Compound	Symmetry	Case	Theory	Remark	Result
Zn₃BeSe₂Te₂	Pmm2, no. 25	-	r²SCAN	-	calculated minimum direct band gap 1.889 eV
Ga₃PAsSb	P3m1, no. 156	ordering with P3m1 symmetry, 25% of pairs unlike	HSE06	doubtful: it includes the strain energy of another functional's geometry	total energy minus that of the P3m1 configuration in which 33% of pairs are unlike 0.265 meV per atom
indium disilicate	Fd3̄m, no. 227	-	r²SCAN	-	hole effective mass (harmonic mean over directions) 1.632 m_0
strontium gold aluminum silicide Sr₂Au₃AlSi₄	P4̄m2, no. 115	-	r²SCAN	-	enthalpy of formation -0.50 eV atom⁻¹
MnO	Cm	at 6 GPa	HSE06	-	magnetic moment 0.00 μB per atom
intermetallic Ti₂RuAl₂	R3m, no. 160	-	PBEsol	-	mass density 5.348 g/cm^3; average distance from each atom to its closest neighbor 2.669 Å; a-axis lattice constant 2.886 Å; average distance from the Ru site to its 6 nearest neighbors 2.571 Å
lanthanum nickel arsenide LaNiAs	P6₃/mmc, no. 194	in the LaNiSb lattice	PBEsol	-	electronic DOS in a window of about ±0.2 eV centered on the Fermi energy 0.391 states/eV per atom; highest spin magnetic moment among all atomic sites 0.000 μ_B
strontium calcium oxide Sr₃CaO₁₂	C2, no. 5	strained +1.8% in shear between [010] and [001]	PBEsol	-	average electron effective mass 1.39 m_0
nickel digermanide	Cmce, no. 64	(010) biaxial strain, ε = +1%	MACE-MPA-0 (machine-learned potential)	-	E(ε) − E(0) 1.745 meV per atom; avg. in-plane stress (+ = tension) 1.786 GPa
barium lutetium ruthenium oxide Ba₂LuRuO₆	P4/mmm, no. 123	in the Sr₂LuRuO₆ lattice	vdW-DF2	-	magnetic moment 0.25 μB per atom
TaSi₆CGe₆	R3m, no. 160	-	MACE-MPA-0 (machine-learned potential)	-	bulk modulus K 83 GPa
CoCsC₄O₄	I4̄, no. 82	-	DD-r2SCANH	-	calculated electronic band gap 6.76 eV